amorphous HfO2 with 6.7 OH per nm², reaction O-H* + HfCp2Me2 → O-Hf(C5H5)2Me* + CH4 (HfCp2Me2 = bis(cyclopentadienyl)dimethylhafnium) at a full inhibitor layer of butanethiol (bound by BuSH + OH* → C4H9S* + H2O; 3.3 per nm²), less one molecule per cell,, 1.19 nm² cell, gas at 10 Pa by transition-state theory on r²SCAN+rVV10 (remark: not checked against measurements; from a constrained structure, not a true saddle; one patch of a glass that a learned potential made; the top may be a constrained point on the way into the layer; with estimated vibrations) -> Arrhenius Ea of the reaction from the adsorbed state at 250 °C 0.41 eV, log10 of the prefactor of the reaction from the adsorbed state in s⁻¹ at 250 °C 11.3, log10 of the first-order rate constant for reaction of the adsorbed species, in s⁻¹, at 250 °C 7.4, log10 of the reverse rate constant in s⁻¹ at 250 °C -11.0, log10 of the reactive sticking coefficient at 250 °C -3.7
a-Al₂O₃ with an OH site density of 7.2 sites/nm², reaction O-H* + MoO2Cl2 → O-MoO2Cl* + HCl at a full inhibitor layer of hexafluoroacetylacetone (enol) (bound by Hhfac + OH* → C5HO2F6* + H2O; 2.7 per nm²), less one molecule per cell,, supercell area 1.11 nm², p_gas = 10 Pa by transition-state theory on HSE06-D3(BJ)//r²SCAN+rVV10 (remark: not checked against measurements; one patch of a glass that a learned potential made; the slab has a lower form; with estimated vibrations) -> Arrhenius Ea of the reaction from the adsorbed state at 400 °C 0.66 eV, log10 of the first-order rate constant for reaction of the adsorbed species, in s⁻¹, at 400 °C 8.3, log10 of the reverse rate constant in s⁻¹ at 400 °C 11.1, log10 of the reactive sticking coefficient at 400 °C -7.0
Cu₂O(100) slab with 5.6 bridge-bonded OH per nm² (native Cu oxide model), reaction Mo(cht)(CO)3 → Mo(cht)(CO)2* + CO (Mo(cht)(CO)3 = tricarbonyl(cycloheptatriene)molybdenum), supercell area 1.43 nm², p_gas = 10 Pa by transition-state theory on r²SCAN+rVV10 (remark: this method missed its lab check on sticking probabilities) -> Arrhenius Ea of the reaction from the adsorbed state at 250 °C 1.29 eV, log10 of the prefactor of the reaction from the adsorbed state in s⁻¹ at 250 °C 12.3, log10 of the first-order rate constant for reaction of the adsorbed species, in s⁻¹, at 250 °C -0.2, log10 of the reverse rate constant in s⁻¹ at 250 °C 6.7, log10 of the reactive sticking coefficient at 250 °C -9.9
bare TiN(100), reaction thiophene → C4H3S* + H* (by C-H scission, on the surface's metal atoms), 1.16 nm² cell, gas at 10 Pa by transition-state theory on rev-vdW-DF2//r²SCAN+rVV10 (remark: this method missed its lab check on sticking probabilities) -> Arrhenius Ea of the reaction from the adsorbed state at 250 °C 1.59 eV, log10 of the first-order rate constant for reaction of the adsorbed species, in s⁻¹, at 250 °C -0.6, log10 of the reverse rate constant in s⁻¹ at 250 °C 6.2, log10 of the reactive sticking coefficient at 250 °C -10.5
Si(100)-2×1:H, with a single H on every dimer atom, reaction Si-H* + Hacac → Si-acac* + H2 (Hacac = acetylacetone (enol)), supercell area 1.18 nm², p_gas = 10 Pa by transition-state theory on HSE06-D3(BJ)//r²SCAN+rVV10 (remark: r2SCAN+rVV10 missed its lab check on sticking probabilities; a higher saddle may lie on the way) -> Arrhenius Ea of the reaction from the adsorbed state at 250 °C 1.28 eV, log10 of the first-order rate constant for reaction of the adsorbed species, in s⁻¹, at 250 °C 0.0, log10 of the reverse rate constant in s⁻¹ at 250 °C -2.3, log10 of the reactive sticking coefficient at 250 °C -13.9
bare copper(111), reaction SiMe(NMe2)3 → C7H20N3Si* + H* (by C-H scission; SiMe(NMe2)3 = tris(dimethylamino)(methyl)silane), supercell area 0.88 nm², p_gas = 10 Pa by transition-state theory on r²SCAN+rVV10 (remark: this method missed its lab check on sticking probabilities) -> Arrhenius Ea of the reaction from the adsorbed state at 250 °C 0.77 eV, log10 of the prefactor of the reaction from the adsorbed state in s⁻¹ at 250 °C 14.6, log10 of the first-order rate constant for reaction of the adsorbed species, in s⁻¹, at 250 °C 7.2, log10 of the reverse rate constant in s⁻¹ at 250 °C 8.2, log10 of the reactive sticking coefficient at 250 °C -4.4
a-SiO₂ with an OH site density of 4.1 sites/nm², reaction [C2H3O2]* + Ru(dmbd)(CO)3 → [C2H3O2]Ru(dmbd)(CO)2* + CO (Ru(dmbd)(CO)3 = tricarbonyl(2,3-dimethylbutadiene)ruthenium) at a full inhibitor layer of acetic acid (bound by AcOH + OH* → C2H3O2* + H2O; 3.4 per nm²), supercell area 1.45 nm², p_gas = 10 Pa by transition-state theory on ωB97M-V//r²SCAN+rVV10 (remark: not checked against measurements; an unconfirmed saddle; one patch of a glass that a learned potential made; the slab has a lower form; with estimated vibrations) -> Arrhenius Ea of the reaction from the adsorbed state at 250 °C 1.67 eV, log10 of the first-order rate constant for reaction of the adsorbed species, in s⁻¹, at 250 °C -1.9, log10 of the reverse rate constant in s⁻¹ at 250 °C 7.2, log10 of the reactive sticking coefficient at 250 °C -13.3
a-TiO₂ with an OH site density of 4.1 sites/nm², reaction O-H* + Ru(EtCp)2 → O-Ru(EtCp)* + EtCpH (Ru(EtCp)2 = bis(ethylcyclopentadienyl)ruthenium) at a full inhibitor layer of pyridine (bound by pyridine + H* → C5H6N*; 1.4 per nm²), supercell area 1.46 nm², p_gas = 10 Pa by transition-state theory on HSE06-D3(BJ)//r²SCAN+rVV10 (remark: not checked against measurements; one patch of a glass that a learned potential made; the reference layer relaxed to a lower form; with estimated vibrations) -> Arrhenius Ea of the reaction from the adsorbed state at 250 °C 2.64 eV, log10 of the first-order rate constant for reaction of the adsorbed species, in s⁻¹, at 250 °C -12.7, log10 of the reverse rate constant in s⁻¹ at 250 °C 6.8, Arrhenius desorption energy E_des of the gaseous product, T = 250 °C 0.66 eV, log10 of the desorption rate constant of the gaseous product in s⁻¹ at 250 °C 11.8, log10 of the reactive sticking coefficient at 250 °C -21.2